compound, symmetry, system, theory, remark, result
SrAg2SiSSe3, P1, -, PBEsol, -, computed highest occupied to lowest unoccupied eigenvalue gap 0.165 eV
Ga4Al2As3Sb3, P3m1, "Va_Al (q = 0) (next to 3 As and 1 Sb), simulation box of 36 atoms", HSE12s, "doubtful: the moment doesn't fit the electron count, so bands are partly filled on this k-mesh", computed highest occupied to lowest unoccupied eigenvalue gap 0.000 eV; net magnetic moment of the simulation cell (spin only) 2 Bohr magnetons; highest spin magnetic moment among all atomic sites 0.235 Bohr magnetons
ZrPtS3Te, P3m1, "Fe substituting for Pt, 1 in 4", mTASK, -, computed highest occupied to lowest unoccupied eigenvalue gap 0.000 eV
In5Ga3As8, P3m1, "Fe_Ga, 1 in every 6 substituted", HSE06, "doubtful: the moment doesn't fit the electron count, so bands are partly filled on this k-mesh", computed highest occupied to lowest unoccupied eigenvalue gap 0.000 eV; net magnetic moment of the simulation cell (spin only) 4.5 Bohr magnetons; highest spin magnetic moment among all atomic sites 3.741 Bohr magnetons
Ga4Al3P3As4, R3m, "Ge substituting for Ga (site 1 of 4), 25% Ge", mBEEF, -, computed highest occupied to lowest unoccupied eigenvalue gap 0.000 eV
Sc6ReO12, R-3, "neutral O vacancy (3-fold site), 38-atom cell", HSE12s, -, computed highest occupied to lowest unoccupied eigenvalue gap 2.114 eV; net magnetic moment of the simulation cell (spin only) 4 Bohr magnetons; highest spin magnetic moment among all atomic sites 1.133 Bohr magnetons
Li2CdSiO4, Pmn2_1, "Bi_Si, 1 in every 4 substituted", HSE06, -, computed highest occupied to lowest unoccupied eigenvalue gap 1.258 eV; net magnetic moment of the simulation cell (spin only) 1 Bohr magnetons; highest spin magnetic moment among all atomic sites 0.237 Bohr magnetons
CdHgSeTe, P3m1, "P_Se (site 1 of 3), 1 in every 9 substituted", MS-B86bl, -, computed highest occupied to lowest unoccupied eigenvalue gap 0.000 eV